{"compound": "trigonal intermetallic Hf3Pt2NiAl3", "space_group": "P31m, trigonal", "system": "neutral Ni on the Pt site (NiPt), 27-atom cell, from the pure elements", "method": "r2SCAN", "formation energy [eV]": 1.39}
{"compound": "monoclinic intermetallic Nb5In2", "space_group": "C2/m, monoclinic", "method": "r2SCAN", "volume [Å³/atom]": 19.0}
{"compound": "monoclinic MgZrSi2O7", "space_group": "C2, monoclinic", "method": "r2SCAN", "lattice constant a [Å]": 6.507, "lattice constant b [Å]": 8.453, "lattice constant c [Å]": 4.715}
{"compound": "HfTiSi", "space_group": "Pnma", "system": "(010) surface, 9.1 Å film", "method": "r²SCAN+SOC", "remark": "doubtful: it includes the strain energy of another functional's geometry", "surface energy [J/m2]": 2.29}
{"compound": "tetragonal Pu2O2ICl", "space_group": "P4mm, tetragonal", "method": "PBEsol", "remark": "doubtful: the cell and its end members may not have kept one structure", "energy of mixing from PuOCl and PuOI in the P4/nmm structure [meV/atom]": 21.44}
{"compound": "orthorhombic intermetallic Co5Pt6Cu", "space_group": "Cmmm, orthorhombic", "method": "PBEsol+DMFT", "computed band gap [eV]": 0.00}
{"compound": "monoclinic SnGe2Si3N8", "space_group": "Pm, monoclinic", "system": "neutral Ge vacancy defect (VGe) (site 2 of 2), 28-atom cell", "method": "r2SCAN", "mean outward shift of the defect site's first shell of neighbours [Å]": 0.204, "largest shift of a host atom [Å]": 0.414}
{"compound": "Ta11Ru", "space_group": "Immm", "method": "PBEsol", "elastic Debye temperature [K]": 268.4}